With r²SCAN, we obtain for chalcopyrite ZnSnSb2 (-1.5% uniaxial strain along [100]) a mean atomic volume of 31.4 Å³ per atom.